Formula	Case	Functional	Remark	Encounter complex energy relative to the infinitely separated molecule and glass [eV]
a-Nb₂O₅	reaction Nb-O + CH3OH → Nb-OCH3 + H-O of one molecule with one Nb-O bond, site selected as typical, Nb–O distance 1.83 Å, first shell of 5 O for the attacked Nb and 2 Nb for the leaving O, Nb–O–Nb = 136°	r²SCAN+rVV10	not checked against measurements; a learned potential made the glass; other bonds change too; the search is unsure in glasses with a metal; includes a lasting rearrangement of the glass	-0.41
Si₃₀C₁₀O₅₅H₃₀ model of organosilicate glass (SiCOH) with a methyl-to-silicon ratio of 1:3	reaction Si-CH3 + HBr → Si-Br + CH4 of one molecule with one Si-CH3 bond, for one 1.84 Å Si–C bond selected for low transition-state energy, attacked Si coordinated by 3 O and 1 C, leaving C by 3 H and 1 Si, at 111°, 111° and 111° to the breaking bond	r²SCAN+rVV10	not checked against measurements; the glass is a bond-switching model	-0.40